Calculated properties

solid Cr(C10H9)2 (C10H9 has SMILES Cc1cc2cccc[c-]2c1), molecular crystal, space group P21/c, Z = 2 in the primitive cell; rev-vdW-DF2 (remark: this method missed its lab check on differences between like compounds; melting and decomposition are ignored; this method overstates metal-organics' vapor pressures, on average over tenfold; this functional's sublimation energies depend on the pseudopotentials); common logarithm of the equilibrium vapor pressure in Pa at 25 °C -3.5; common logarithm of the equilibrium vapor pressure in Pa at 100 °C 0.6; common logarithm of the equilibrium vapor pressure in Pa at 150 °C 2.5; common logarithm of the equilibrium vapor pressure in Pa at 200 °C 3.9; T_subl at p_sat = 1 Torr 413 K
gas-phase dissociation MoCl5(OSiMe3) → MoCl4(OSiMe3) + Cl; B2GP-PLYP-D3(BJ)//ωB97X-D3(BJ) (remark: not checked against measurements); bond dissociation energy at 0 K 1.63 eV